TASK on r2SCAN geometries predicts that α-Ga2O3:Nb (R-3c) with Nb_Ga on 3.12% of Ga sites, 1.3×10²¹ cm⁻³ (periodically repeated neutral dopants, lattice constants fixed at the undoped r2SCAN values, no SOC) (remark: not checked against measurements) has a lowest min.-spin Nb d-level centroid in the CB, E − E_VBM of 6.76 eV, a lower edge of the lowest minority-spin Nb d band in the conduction band relative to the VBM of 6.69 eV, a top of the lowest niobium d level, minority spin, in the conduction band, above the valence band edge of 6.83 eV, a percent occupancy of the lowest minority-spin Nb d resonant level in the conduction band of 0.0 % and a fraction on Nb of the lowest Nb d level in the minority-spin conduction band of 71 %.